crystal, symmetry, case, theory, average volume per atom [Å^3/atom]
SrCdBiF, "P4/nmm, #129", under uniaxial strain of -2% in the [110] direction, HSE06 hybrid DFT, 25
YIn4N5, "I-4m2, #119", -, HSE06 hybrid DFT, 16